Simulation summary

Formula, System, Functional, Remark, "Log10 of the reaction probability per collision from the gas (300 °C, if the layer doesn't block it)"
reaction Ru(acac)2(CO)2* → Ru(acac)2(CO)* + CO* on Ru(0001) precovered with 5.7 CO per nm², "1.59 nm² cell, acac: acetylacetonate", harmonic transition-state theory on optB88-vdW//rev-vdW-DF2, "the same calculation in rev-vdW-DF2 missed its lab check on clean surfaces' barriers; any barrier to entering the layer is left out; may be too fast, as any rise to the separated fragments isn't counted", 0.0